Computed values

adsorbate-free NbN(100), recoil ejection of N from the surface, outermost N atom with 5 N-Nb bonds to the surface, recoil along the outward surface normal, 0.78 nm² cell, 0 K by r2SCAN meta-GGA → mean length of its N-Nb bonds to the surface (before the kick) 2.25 Å, q_Bader of the kicked N (before the kick) -1.65 e, mean partial charge from Bader analysis on the niobium attached to it before momentum transfer 1.69 e
O-precovered Ru(0001) (0.25 ML, hcp sites, 2×2), C atom (in C3H9AlN; bonded to 3 H and N; one of 3 alike) of reacted AlH3(NMe3) (split into C3H11AlN (on O and Ru) and H (on Ru)), at a coverage of 0.99/nm² by r2SCAN ΔSCF on r2SCAN+rVV10 geometries (remark: its lab check passed, but had no case like this; other products may be lower; the hole is probably overscreened in this small cell) → C 1s binding energy (referenced to the Fermi level, calibrated to one measured line) 287.27 eV